Simulation summary

Task: estimate the DFT (r2SCAN) result for NdCrGeO₅ [#55] (remark: 4f moments left out).
Answer: maximum atomic magnetic moment μ_max 2.35 μB, net magnetization 0.00 T and energy gain of the FM state over the most stable alternative spin configuration -57 meV per magnetic atom